Simulation summary

Calculations on the etch step (*Si)CF3 + F(g) → *Si• + CF4(g) (F• breaking the last C-Si back bond, from the C side; once the site has reacted with 2 F2; C in place of the reacting Si atom) on Si(100)-(2×1):F with one F on each dimer atom (surface unit cell of 1.18 nm²) with r²SCAN+rVV10 (remark: not checked against measurements) yield a binding energy of the reactant on the surface before reaction (negative if bound) of -0.19 eV and a ΔE<sub>rxn</sub> (separated reactants → separated products) of -3.17 eV.
With RPBE//r²SCAN+rVV10, we obtain for the etch step Br2(g) → Br (on a further Br) + Br (on the site's neighbour Br and a further Br), with none of the surface's bonds parted (the first reaction of Br2 near the Ge-Ge back bond of (*Ge)3GeBr) on Br-Ge(111) surface with each top Ge atom singly terminated (1.25 nm² supercell) (remark: not checked against measurements) an initial-state adsorption energy E<sub>ad</sub> (negative for binding) of 0.05 eV and a relative energy of the product (separated reactants = 0) of 2.06 eV.
With r²SCAN+rVV10, we obtain for the reaction O-Sn(NMe2)3* + N2H4 → O-Sn(NMe2)2(NHNH2)* + HNMe2 (co-reactant's ligand exchange; following O-H* + Sn(NMe2)4 → O-Sn(NMe2)3* + HNMe2; the grafted Sn is bonded to one O of the surface) on (101)-oriented alpha-cristobalite SiO<sub>2</sub> with a silanol number of 4.9 OH/nm2 (all single silanols) (1.63 nm² surface cell) (remark: not checked against measurements) a reactant E<sub>ad</sub> (negative for exothermic adsorption) of -0.96 eV, a ΔE<sub>rxn</sub> (separated reactants → separated products) of -0.08 eV, a net energy change from isolated reactants to isolated products at the most favorable site examined of -0.22 eV, a ΔE<sub>rxn</sub> from separated reactants to products still adsorbed on the surface of -0.90 eV and an energy of desorption of the volatile reaction product of 0.81 eV.